{"formula": "stannite-type CoCu₂SiS₄", "xc": "LAK", "magnetization M [μ_B/atom]": 0.00}
{"formula": "FeLiNO₄", "sg": "Pnma, #62", "xc": "HSE06", "remark": "not the ground state", "magnetization M [μ_B/atom]": 0.57}
{"formula": "V2Co9Ni3As7", "sg": "P-6", "xc": "GGA-PBE", "magnetization M [μ_B/atom]": 0.45}
{"formula": "Mo₂V₂SSe₇", "sg": "P3m1, #156", "case": "constrained to the Nb₂Mo₂SSe₇ lattice", "xc": "GGA-PBE", "magnetization M [μ_B/atom]": 0.14}
{"formula": "MnMgO₂", "sg": "Cm, #8", "xc": "GGA-PBE", "remark": "not the ground state", "magnetization M [μ_B/atom]": 1.25}
{"formula": "VCrO₂S₂", "sg": "Cmmm, #65", "xc": "LAK", "magnetization M [μ_B/atom]": 0.50}
{"formula": "VFeBa₂O₆", "sg": "Pmm2, #25", "case": "-0.8% [100] uniaxial strain", "xc": "LDA", "magnetization M [μ_B/atom]": 0.38}
{"formula": "NbFeBa₂O₆", "sg": "P4/mmm, #123", "case": "(001) biaxial strain, ε = +1.5%", "xc": "GGA-PBE", "magnetization M [μ_B/atom]": 0.42}
{"formula": "NiCo₅Ta₂Ti₂", "sg": "P4mm, #99", "xc": "r²SCAN", "magnetization M [μ_B/atom]": 0.56}
{"formula": "NiCd₃Rb₂F₁₀", "sg": "P1̄, #2", "xc": "PBE+U", "magnetization M [μ_B/atom]": 0.12}
{"formula": "RuZrSr₂O₆", "sg": "I4/m, #87", "case": "constrained to the Sr₂HfZrO₆ lattice", "xc": "GGA-PBEsol", "magnetization M [μ_B/atom]": 0.20}
{"formula": "KFeSnO4", "sg": "Pnma", "xc": "PBE+U", "magnetization M [μ_B/atom]": 0.00}